DFT results

hydroxylated α-cristobalite SiO₂(101) (4.9 OH/nm², single silanols), etch step (*CH2)SiF3 + HF(g) + H2O(g) → *CH3 + H2O(g) + SiF4(g) (HF breaking the last Si-C back bond, with H2O as the proton's relay), 1.63 nm² cell by RPBE//r2SCAN+rVV10 (remark: not checked against measurements) => energy of co-adsorption of both molecules prior to reaction (exothermic negative) -0.90 eV, overall reaction energy (isolated reactants to isolated products) -1.28 eV, adsorbed product complex energy with respect to the isolated reactants -1.23 eV, total desorption energy of the two gaseous products -0.05 eV
NH₂/NH-terminated β-Si₃N₄(0001) (6.0 NH₂/nm², 6.0 NH/nm²), etch step (*N)2(*NH)SiBr + HF(g) + H2O(g) → (*N)2(*NH)SiF + HBr(g) + H2O(g) (HF replacing Br, with H2O as the proton's relay), 1.50 nm² cell by HSE06-D3(BJ)//r2SCAN+rVV10 (remark: not checked against measurements; a proton is already shared or passed in the adsorbed state) => energy of co-adsorption of both molecules prior to reaction (exothermic negative) -1.34 eV